DFT results

wurtzite AlN, defect pair of oxygen substituting for nitrogen and carbon substituting for nitrogen (ON–CN), charge -1, spin 1/2, about Cs symmetry, nucleus: Al with 3 N at 1.90 to 1.95 Å and 1 O at 2.02 Å, with the most spin, mean of 2 alike by DD-PBE0 on HSE06 geometries (remark: this charge is never the stable one) -> quadrupole coupling constant C_Q(²⁷Al) 8.47 MHz, integrated spin magnetization in the atom's Voronoi volume 0.212 electrons